Computed values

Calculations on orthorhombic InAl4As3Sb2 (Imm2, orthorhombic) with HSE06 yield a formation energy of -0.4 eV/atom.